## orthorhombic BiCu₂LaO₂S₂ (Cmm2, no. 35)
M05 results
calculated band gap: 3.1 eV

## triclinic PbSnCu₈Pt₆ (P1̄, no. 2), -1.5% biaxial strain in the (001) plane
r²SCAN results
calculated band gap: 0.0 eV

## monoclinic SnRh (C2/m, no. 12)
GGA-PBEsol results
N(E) within ~0.2 eV of E_F: 0.265 states/eV per atom
Fermi velocity averaged over the Fermi surface: 4.439 10⁵ m/s
energy per atom referenced to the P213 structure: 59.44 meV atom⁻¹

## monoclinic C₇H₈N₄S (P2₁, no. 4), at 1 GPa
DD-RSH-CAM results
calculated band gap: 4.9 eV

## monoclinic Ga₃Al₃In₂P₆Sb₂ (Cm, no. 8)
GGA-PBEsol results
cell volume per atom: 24 Å^3/atom

## monoclinic Sn₃Sr₂O₈ (C2/m, no. 12)
GGA-PBEsol results
calculated direct band gap: 2.747 eV

## Ge2Zn2STe3 (P4/mmm)
r²SCAN results
N(E) within ~0.2 eV of E_F: 0.185 states/eV per atom

## orthorhombic Hf₂PbBaO₆ (Pmm2, no. 25)
GGA-PBEsol results
cell volume per atom: 14 Å^3/atom

## Ge4TeF6 (R3)
vdW-DF-C09 results
remark: doubtful: it includes the strain energy of another functional's geometry
ΔE_f: -1.6 eV/atom

## HfZr3Sb2As2 (P3m1)
r²SCAN results
elastic modulus C44: 107.9 GPa
Poisson's ratio ν_H in the Hill approximation: 0.262
longitudinal sound velocity v_l (polycrystalline): 5.048 km s⁻¹
transverse elastic wave velocity in the polycrystal: 2.866 km s⁻¹
θ_D from elastic constants: 337.4 K

## monoclinic Pd₂BaS₄ (P2₁/m, no. 11)
HSE results
calculated band gap: 1.9 eV

## monoclinic C₆H₆BrN (P2₁/m, no. 11)
MS1 results
calculated direct band gap: 4.141 eV

## trigonal Pt₇Rh₂ (P3̄1m, no. 162)
GGA-PBEsol results
cell volume per atom: 15 Å^3/atom

## CaTiPb2O6 (P4mm), +1.5% biaxial strain in the (001) plane, other dimensions held
GGA-PBEsol results
harmonic average of the effective mass of holes over crystal directions: 0.755 m0
ΔE vs. the undeformed cell: 4.617 meV atom⁻¹
average in-plane stress (σ_xx + σ_yy)/2 (tensile > 0): 3.741 GPa

## orthorhombic Al₃B₄P₅As₂ (Imm2, no. 44), +1.5% biaxial strain in the (010) plane
rMS-RPBEl results
ΔE vs. the undeformed cell: 6.054 meV atom⁻¹
average in-plane stress (σ_xx + σ_yy)/2 (tensile > 0): 4.013 GPa

## tetragonal GaHg₂NaS₄ (I4̄2m, no. 121), +2.25% biaxial strain in the (001) plane
HSE results
calculated direct band gap: 1.592 eV
harmonic average of the effective mass of holes over crystal directions: 0.420 m0
ΔE vs. the undeformed cell: 3.164 meV atom⁻¹
average in-plane stress (σ_xx + σ_yy)/2 (tensile > 0): 0.936 GPa